| Compound | Case | Method | Remark | ⁶⁷Zn C_Q [MHz] |
|---|---|---|---|---|
| a-GaZnO (Ga:Zn = 1:5) | Zn atom (bonded to 4 O and 1 H; to 4 O without the defect; 2.24 Å from the defect) at interstitial H (charge -1; as H on metal; nearest metals Zn at 1.7 Å, Ga at 1.8 Å, Zn at 2.2 Å, Zn at 3.0 Å and Zn at 3.1 Å) | LAK on r2SCAN geometries | such values missed their lab check; a learned potential made the glass; usually not the lowest form at this charge; the sign means little, as η is near 1 | 18.7 |